{"compound": "MgYAuCu", "system": "(110) film, approximately 7 Å thick, with Ag on the outermost Au sites", "method": "SCAN+rVV10", "remark": "doubtful", "N(E) within ~0.2 eV of EF [states/eV per atom]": 0.475}